Simulation summary

r²SCAN predicts that Sr2TiNbSe6 (P-3m1) (lattice fixed to that of Ba2TiNbSe6) has a total density of states (TDOS) at EF of 0.123 states/eV per atom.

DFT-LDA gives Nb3Mo3Co7 (R3m) (uniaxial strain ε = +1% along [0001]) a D(E) averaged from about 0.4 eV below to about 0.4 eV above EF of 1.189 states/eV per atom, a strain energy per atom of 1.562 meV per atom and a uniaxial tensile stress (negative in compression) of 4.194 GPa.